First-principles data

Sr3PbBr8 (space group C222) was studied in r²SCAN+rVV10, where its n-type DOS effective mass equals 3.3 mₑ, its effective density of states at the conduction band edge at 300 K equals 1.5e+20 cm⁻³, its energy offset of the second conduction band from the first equals 0.22 eV, its valence-band hole effective mass equals 2.2 mₑ, its density-of-states mass m_d* for holes equals 4.0 mₑ and its effective density of states at the valence band edge at 300 K equals 2e+20 cm⁻³.

NaHf2Te4 (space group P2/m) was studied in r²SCAN+rVV10, where its Hf 5d PDOS at E_F (states/eV/Hf atom) equals 0.95, its Te 5s PDOS at E_F (states/eV/Te atom) equals 0.005 and its Te 5p PDOS at E_F (states/eV/Te atom) equals 0.097.

Rb4OBr2 (space group I4/mmm) was studied in r²SCAN+rVV10, where its B/G equals 2.36, its speed of longitudinal sound waves equals 2.79 km/s, its transverse acoustic velocity equals 1.45 km/s, its mean acoustic wave velocity equals 1.62 km/s, its Debye temperature equals 147 K and its κ_L,min equals 0.29 W/mK.

La2AlGe2 (space group C2/c) was studied in DFT-r2SCAN (remark: metallic, and in good metals electrons carry most of the heat), where its B/G equals 1.61, its speed of longitudinal sound waves equals 4.60 km/s, its transverse acoustic velocity equals 2.68 km/s, its mean acoustic wave velocity equals 2.97 km/s, its Debye temperature equals 305 K and its κ_L,min equals 0.66 W/mK.